Simulation summary

[r²SCAN] CoGaTa (P-62m): avg. Bader charge (Ta) = 1.09 e, avg. Bader charge (Co) = -0.88 e, avg. Bader charge (Ga) = -0.20 e
[r²SCAN] B4Rh5Ru (C2/m): avg. Bader charge (Ru) = 0.16 e, avg. Bader charge (Rh) = -0.14 e, avg. Bader charge (B) = 0.14 e
[r²SCAN] AlTaTi2 (Cmcm): avg. Bader charge (Ti) = 0.88 e, avg. Bader charge (Ta) = -0.96 e, avg. Bader charge (Al) = -0.81 e
[r²SCAN] AsNiZr (P6_3/mmc): avg. Bader charge (Zr) = 1.67 e, avg. Bader charge (Ni) = -0.61 e, avg. Bader charge (As) = -1.06 e
[r²SCAN+rVV10] C8H10MnN4O6 (P21/c): avg. Bader charge (Mn) = 1.57 e, avg. Bader charge (C) = 0.66 e, avg. Bader charge (O) = -1.29 e, avg. Bader charge (N) = -0.81 e, avg. Bader charge (H) = 0.42 e
[r²SCAN] MnRhPtGa (Pmmm): avg. Bader charge (Mn) = 0.95 e, avg. Bader charge (Rh) = -0.56 e, avg. Bader charge (Pt) = -1.03 e, avg. Bader charge (Ga) = 0.64 e
[r²SCAN] Rh8InSb2 (Immm): avg. Bader charge (Rh) = -0.26 e, avg. Bader charge (In) = 0.82 e, avg. Bader charge (Sb) = 0.62 e
[r²SCAN] CrGaV2 (Ama2): avg. Bader charge (V) = 0.50 e, avg. Bader charge (Cr) = 0.06 e, avg. Bader charge (Ga) = -1.06 e
[r²SCAN+rVV10] AuBa4Sb2 (R-3m): avg. Bader charge (Ba) = 1.22 e, avg. Bader charge (Au) = -1.09 e, avg. Bader charge (Sb) = -1.89 e
[r²SCAN] GaRh2 (P6_3/mmc): avg. Bader charge (Rh) = -0.33 e, avg. Bader charge (Ga) = 0.65 e
[r²SCAN] Cr3Ga2Mn2 (R-3m): avg. Bader charge (Cr) = 0.22 e, avg. Bader charge (Mn) = 0.16 e, avg. Bader charge (Ga) = -0.49 e
[r²SCAN+rVV10] Cl3In (C2/m): avg. Bader charge (In) = 1.74 e, avg. Bader charge (Cl) = -0.58 e
[r²SCAN] Al19Co6Pr2 (C2/m): avg. Bader charge (Pr) = 1.17 e, avg. Bader charge (Co) = -4.21 e, avg. Bader charge (Al) = 1.21 e
[r²SCAN] BaO8P2Y (C2/m): avg. Bader charge (Ba) = 1.70 e, avg. Bader charge (Y) = 2.37 e, avg. Bader charge (P) = 3.88 e, avg. Bader charge (O) = -1.48 e
[r²SCAN] Al3C3Cr4Mo2 (C2/c): avg. Bader charge (Mo) = 0.46 e, avg. Bader charge (Cr) = 0.55 e, avg. Bader charge (Al) = 0.46 e, avg. Bader charge (C) = -1.50 e
[r²SCAN+rVV10] Ba8ISb5 (I-4): avg. Bader charge (Ba) = 1.27 e, avg. Bader charge (Sb) = -1.86 e, avg. Bader charge (I) = -0.87 e